Sr2Rh5InB2 in P4/mbm was studied in DFT (r2SCAN), where its average Bader volume of Sr equals 15.0 Å^3, its average Bader volume of Rh equals 18.2 Å^3, its average Bader volume of In equals 18.5 Å^3 and its average Bader volume of B equals 7.9 Å^3. Ba<sub>2</sub>PdIr<sub>3</sub>O<sub>12</sub> (barium palladium iridium oxide) in R-3m, #166 was studied in DFT (r2SCAN), where its O 2p PDOS per atom integrated over occupied states equals 4.9 and its occupied O 2p band center relative to the Fermi level equals -3.75 eV. Within hybrid DFT (HSE06), K2MoCl4F2 in P-1 is found to have a calculated band gap E<sub>g</sub> of 1.96 eV. Within DFT (r2SCAN), Hf2Rh9Sn in P4/mmm is found to have a 5d-projected local density of states at the Fermi level per eV per hafnium atom of 0.39, a 4d-projected local density of states at the Fermi level per eV per rhodium atom of 0.71, a 5s-projected local density of states at the Fermi level per eV per tin atom of 0.078 and a 5p-projected local density of states at the Fermi level per eV per tin atom of 0.22.